Compound  Symmetry  System  Theory  Hole effective mass (harmonic mean over directions) [mₑ]  Strain energy [meV per atom]  Uniaxial stress (+ tensile, − compressive) [GPa]
rhombohedral Zr2HfLa4O12  R-3, no. 148  -1% axial strain in the [11-20] direction  DFT-PBEsol  1.103  0.989  -2.231